Simulation summary

Calculations on W on Hf's site next to Zr on Hf's site in monoclinic HfO2 in P21/c (charge 0, spin 1, about C1 symmetry) with HSE06 yield a total spin population on the Hf atoms of 0.05 electrons, a total spin population on the O atoms of 0.42 electrons, a total spin population on the W atoms of 1.52 electrons and a total spin population on the Zr atoms of 0.01 electrons.
Calculations on W replacing Hf (W_Hf) in ordered Hf₀.₅Zr₀.₅O₂ in No. 7 (spin-1/2 center of approximate C1 symmetry in the +1 charge state, polar o-phase, Hf and Zr ordered on alternate (001) planes) with PBEsol on HSE06 geometries yield a total spin population on the Hf atoms of 0.01 electrons, a total spin population on the O atoms of 0.25 electrons, a total spin population on the W atoms of 0.68 electrons and a total spin population on the Zr atoms of 0.06 electrons.